At the HSE06 level, N_O point defect close to the interface of amorphous HfO2 on amorphous In3GaZn2O8 (distance to interface 1 = 6.4 Å, in a-In3GaZn2O8, nearest neighbors 1 × Ga, 2 × In, 1 × Zn) (remark: one site in one model; shallow levels aren't counted; includes a wider rearrangement of the stack; a more oxidized form may be more stable; its depth differs with its charge) shows a stable charge state at the a-In3GaZn2O8 VBM of 5 e and a stable charge state with the Fermi level at the conduction band minimum of a-In3GaZn2O8 of -1 e.